Simulation summary

Calculations on an N vacancy with added F near the interface of Si3N4 on the polar faces of GaN (6.0 Å into the GaN from interface 2, the N face, (000-1), of GaN against Si3N4) with TASK (remark: one site in one model; a metastable level in HSE06; the same calculation in HSE06 missed its lab check) yield a +2/+1 CTL relative to the GaN VBM of 2.69 eV and a +1/0 CTL relative to the GaN VBM of 1.95 eV.